According to PBEsol, orthorhombic dimolybdenum carbide has a density of states within about 0.4 eV of the Fermi level of 0.549 states/eV per atom.
At the WC level, CuNi2O4 [Fd-3m] (remark: doubtful) shows a density of states within about 0.4 eV of the Fermi level of 0.541 states/eV per atom and a spin polarisation near the Fermi level of 49.42 %.
At the GFN1-xTB (tight binding) level, Nb1 Se8 Zr3 [Pmm2, #25] (remark: doubtful: it relaxed to a cell whose proportions differ from the given one's by over 8%) shows a density of states within about 0.4 eV of the Fermi level of 0.966 states/eV per atom.
According to r²SCAN, Fe1 H2 Mn1 O4 [Pmc21, #26] (external pressure of 2 GPa) has a density of states within about 0.4 eV of the Fermi level of 0.231 states/eV per atom, a spin polarisation near the Fermi level of -100 % and a largest spin moment on one atom of 3.983 μB.
At the PBEsol level, Hf1 Si8 V3 [Amm2, #38] (-0.75% uniaxial deformation along [001]) shows a density of states within about 0.4 eV of the Fermi level of 0.530 states/eV per atom, an energy relative to the unstrained cell of 0.276 meV/atom and a uniaxial stress, positive in tension of -0.768 GPa.
According to PBEsol, Hf3NbSe8 [Pm-3m] (at 4.5 GPa) (remark: doubtful: the average over energy may be far from the value at the Fermi level itself, and can even change the other way) has a density of states within about 0.4 eV of the Fermi level of 0.615 states/eV per atom.
According to BLYP, Mg1 Zn13 [Fm-3c, #226] has a density of states within about 0.4 eV of the Fermi level of 0.154 states/eV per atom.
At the PBEsol level, Al2 O9 Sc3 Ti1 [P4/mmm, #123] (remark: doubtful) shows a density of states within about 0.4 eV of the Fermi level of 0.217 states/eV per atom.
According to PBE, Li1 Ru1 Sn4 [I4/mcm, #140] has a density of states within about 0.4 eV of the Fermi level of 0.355 states/eV per atom.
According to PBEsol, niobium monotelluride [P63/mmc, #194] has a density of states within about 0.4 eV of the Fermi level of 0.721 states/eV per atom.
According to LDA, Li1 Na5 Se6 [P-62m, #189] (+0.8% uniaxial deformation along [001]) has a density of states within about 0.4 eV of the Fermi level of 0.313 states/eV per atom.
At the PBE level, Cr1 Mo5 N8 Ti2 [P3m1, #156] shows a density of states within about 0.4 eV of the Fermi level of 0.545 states/eV per atom.
At the SCAN level, Ge6 Ta3 V7 [P-62m, #189] shows a density of states within about 0.4 eV of the Fermi level of 0.619 states/eV per atom.
At the WC level, NbMoV2Se8 [Pmmm] shows a density of states within about 0.4 eV of the Fermi level of 0.811 states/eV per atom and a spin polarisation near the Fermi level of 14.83 %.
According to PBEsol, Hf1 Mo1 N2 [P-6, #174] has a density of states within about 0.4 eV of the Fermi level of 0.193 states/eV per atom.
At the PBE+D3(BJ) level, Mo2 Se8 Ta1 W1 [Pmm2, #25] ([100], [001] shear strain component = +3.38%) (remark: doubtful) shows a density of states within about 0.4 eV of the Fermi level of 0.275 states/eV per atom.
At the PBEsol level, N6 Nb1 Ti5 [C2/m, #12] shows a density of states within about 0.4 eV of the Fermi level of 0.414 states/eV per atom.
At the PBE level, Hf2 Nb1 O8 Zr1 [R3m, #160] (remark: doubtful) shows a density of states within about 0.4 eV of the Fermi level of 0.330 states/eV per atom.
At the PBEsol level, Ag4 Au3 In5 [Cm, #8] shows a density of states within about 0.4 eV of the Fermi level of 0.280 states/eV per atom.
At the PBE level, CsCl-type MnZn shows a density of states within about 0.4 eV of the Fermi level of 0.607 states/eV per atom and a largest spin moment on one atom of 3.318 μB. In the lab, Mn0.50Zn0.50 (alloy, β1, CsCl type, Pm-3m) shows an ordered moment of 3.4 μB (for Mn, canted, total Mn moment, neutron diffraction).
At the PBE level, Ti3AlC2 [P63/mmc] (+3% uniaxial strain along [0001]) shows a density of states within about 0.4 eV of the Fermi level of 0.353 states/eV per atom, an energy relative to the unstrained cell of 8.727 meV/atom and a uniaxial stress, positive in tension of 7.699 GPa.
According to r²SCAN, delta-molybdenum mononitride [P63mc, #186] has a density of states within about 0.4 eV of the Fermi level of 0.360 states/eV per atom.
According to vdW-DF-cx, Nb1 S3 Te1 W1 [P-6m2, #187] (-2.4% uniaxial deformation along [11-20]) has a density of states within about 0.4 eV of the Fermi level of 0.380 states/eV per atom.
According to PBE, Ge4 Mo2 Si4 Ta1 W1 [Imm2, #44] (external pressure of 20 GPa) has a density of states within about 0.4 eV of the Fermi level of 0.263 states/eV per atom.